CaRhFeAsP [C2, no. 5] / MS1 / volume: 16.1 Å³ per atom
Mg4ZnCdO6 [C2, no. 5] / MACE-MPA-0 (machine-learned potential) / volume: 10.4 Å³ per atom